Simulation summary

| Compound | Symmetry | System | Theory | Remark | Result |
|---|---|---|---|---|---|
| Cu8GaSiGe | Imm2 | - | OFR2 | doubtful: it includes the strain energy of another functional's geometry | energy of formation 0.0 eV/atom |
| VMnRuCo | F-43m | - | TM | - | calculated band gap 0.0 eV |
| B2 IrAl | Pm-3m | lead-on-aluminum substitution (PbAl), with 6.25% lead | HSE | - | density of states within about 0.4 eV of the Fermi level 0.365 states/eV per atom |
| BaSrZr2O6 | I-42m | (100) slab, d_slab = 5.8 Å | TPSS | - | electron affinity 1.2 eV |
| Cs4AsI | R-3m | tellurium-on-arsenic substitution (TeAs), 1-in-4 replacement | DFT-LDA | - | calculated gap between filled and empty levels 0.000 eV |
| Nb2AlC MAX phase | P63/mmc | palladium-on-aluminum substitution (PdAl), 1-in-8 replacement | GGA-PBEsol | - | density of states within about 0.4 eV of the Fermi level 0.435 states/eV per atom |
| Ti3CoPd2 | P4/mmm | (101) slab, d_slab = 10.8 Å | SOGGA | - | work function 3.8 eV |
| tetragonal SrSnO3 | I4/mcm | - | r²SCAN | - | energy of formation -2.5 eV/atom |